Calculated properties

Q: What does optB88-vdW//rev-vdW-DF2 give for CH$_3$O/η2-CuAl(001) (Al/Cu-terminated, b < c < a setting) (slab cell with a surface area of 1.23 nm²) (remark: not checked against measurements; the surface itself rearranges)?
A: The E$_f$/adsorbate (mean) at 4.1 per nm², gas references CH$_4$, H$_2$O and H$_2$ is -0.56 eV and the E$_f$/adsorbate (mean) at 5.7 per nm², gas references CH$_4$, H$_2$O and H$_2$ is -0.51 eV.

Task: estimate the PBE0-D3(BJ)/SMD//B3LYP-D4 result for the aqueous cleavage of the Zn-O bond of Zn(OH)(H2O)2-OZn(OH)(H2O)2 (a cluster model of an oxide of In, Ga, Zn or Sn, such as IGZO or ITO) by two HF (3 additional explicit water molecules, 1 M pre-associated etchant, alternative to the lowest pathway found, incoming group binds to the metal first) (remark: this method missed its lab check; the metal has fewer neighbors than in many solids, so may react far more easily than its film; the metal may hold too few waters; ωB97M-V's barriers on metals are below measured ones; forms with a further bridge, which can be much lower, were left out).
Answer: Δ‡G at 25 °C (greatest increase from the reactants or any preceding local minimum) 29.9 kJ mol⁻¹

Task: estimate the HSE06 ΔSCF on r²SCAN+rVV10 geometries result for a surface Hf atom (bonded to 4 O and 2 F, and to As of the adsorbate; 1.0 Å below the adsorbate-free surface's top heavy atom) beside intact adsorbed AsH3 on (001) facet of monoclinic-phase HfO$_2$, fluorinated to 7.6 bridging F per nm² (areal coverage of 0.95 per square nanometer) (remark: its lab check passed, but had no case like this; one of several forms of this termination; the surface is metastable, as it has a lower form; its calibration, in a metal, may not carry over; less sure for a transition metal in a compound).
Answer: BE(Hf 4f7/2) relative to E$_{vac}$ of the surface prior to adsorption (single-line experimental calibration) 22.59 eV

Q: What does HISS give for the Mg-Si pair (Mg$_{\mathrm{Si}}$–Si$_{\mathrm{N}}$) in β-silicon nitride (nitrogen site having 3 silicon neighbours, mean distance 1.73 Å, excess of spin-up over spin-down worth 0 μB at charge +1 and 1 μB at charge 0) (remark: such values missed their lab check)?
A: The structural relaxation energy of the q = +1 state from the atomic positions of the q = 0 state is 1.03 eV, the Huang–Rhys factor S for relaxation in charge state +1 from the geometry of charge state 0 is 23, the effective vibrational energy ħΩ of the charge +1 state along the +1/0 configuration coordinate is 38 meV, the structural relaxation energy of the q = 0 state from the atomic positions of the q = +1 state is 1.08 eV, the Huang–Rhys factor S for relaxation in charge state 0 from the geometry of charge state +1 is 24 and the effective vibrational energy ħΩ of the charge 0 state along the +1/0 configuration coordinate is 40 meV.